Computed values

When orthorhombic GeSnO<sub>2</sub> (No. 28) is calculated with mBJ, the calculated band gap is 2.3 eV. We ran HSE03 on Na3ScF2I4 (I4/mmm) and found that its calculated band gap is 3.6 eV. When monoclinic Cd<sub>5</sub>HgTe<sub>6</sub> (No. 12) is calculated with LAK, the calculated band gap is 0.0 eV. We ran r²SCAN on orthorhombic tridymite (SiO<sub>2</sub>) (No. 20) (+2% biaxial strain parallel to (001)) and found that its calculated band gap is 6.2 eV. In experiments on unstrained SiO2 (phase not stated), the band gap is 9.0 eV (300 K).